DFT results

PBEsol gives tetragonal Ti-V-In compound Ti4VIn3 (I4/mmm) (+2% axial strain in the [100] direction) a density of states within about 0.2 eV of the Fermi level of 0.633 states/eV per atom, an energy relative to the unstrained cell of 2.131 meV/atom and a uniaxial stress, positive in tension of 2.000 GPa.
HISS predicts that hexagonal Mo-Cu compound MoCu5 (P-62m) (constrained to the MoPd5 lattice) has a density of states within about 0.2 eV of the Fermi level of 0.551 states/eV per atom.
rSCAN predicts that tetragonal Mn-Co-Sn compound Mn3CoSn4 (P4/mmm) has a density of states within about 0.2 eV of the Fermi level of 0.499 states/eV per atom, a spin polarisation near the Fermi level of -14.14 % and a largest spin moment on one atom of 3.461 μB.
r²SCAN gives orthorhombic yttrium manganese iron germanide (Y2MnFe3Ge4) (C222) a density of states within about 0.2 eV of the Fermi level of 0.552 states/eV per atom, a spin polarisation near the Fermi level of -4.01 % and a largest spin moment on one atom of 3.150 μB.
PBEsol gives tetragonal Ti-Cu-Al compound Ti3Cu2Al (P4/mmm) a density of states within about 0.2 eV of the Fermi level of 1.012 states/eV per atom, a shear modulus (Hill average) of 55.12 GPa, a Young's modulus (Hill average) of 145.4 GPa, an elastic constant C11 of 166.7 GPa, an elastic constant C12 of 107.5 GPa and an elastic constant C13 of 118.0 GPa.
MN15-L predicts that orthorhombic Mg-Y-Cu-Au compound Mg3Y2CuAu (Amm2) has a density of states within about 0.2 eV of the Fermi level of 0.667 states/eV per atom.
LAK gives cubic Li-Sc-Rh-Pt compound LiScRhPt (F-43m) (constrained to the MgScRhPt lattice) a density of states within about 0.2 eV of the Fermi level of 0.344 states/eV per atom and a mean Fermi velocity of 7.820 10⁵ m/s.
r2SCAN+rVV10 predicts that hexagonal lanthanum palladium antimonide (La2PdSb2) (P63/mmc) (pressure: 1.5 GPa) has a density of states within about 0.2 eV of the Fermi level of 0.181 states/eV per atom.
BEEF-vdW gives trigonal W-Ru-Co compound W2Ru7Co (P3m1) (sheared by +4.5% between the [1-100] and [0001] axes) a density of states within about 0.2 eV of the Fermi level of 0.923 states/eV per atom, a spin polarisation near the Fermi level of -3.10 % and a largest spin moment on one atom of 0.631 μB.
LDA predicts that CuNi5Sb2 (I4/mmm) has a density of states within about 0.2 eV of the Fermi level of 0.925 states/eV per atom.
r2SCAN+SOC predicts that rhombohedral gold tin antimonide (Au2SnSb2) (R-3m) (under biaxial strain of +3% in the (0001) plane) has a density of states within about 0.2 eV of the Fermi level of 0.461 states/eV per atom.
SOGGA predicts that orthorhombic titanium molybdenum arsenide (TiMoAs2) (Pmc21) (+2% [001] uniaxial strain, lateral dimensions fixed) has a density of states within about 0.2 eV of the Fermi level of 0.445 states/eV per atom, an energy relative to the unstrained cell of 4.720 meV/atom and a uniaxial stress, positive in tension of 4.826 GPa.